With DFT (r2SCAN), we obtain for Tm5Pb2Ge2 (space group No. 64) a formation enthalpy of -0.84 eV/atom.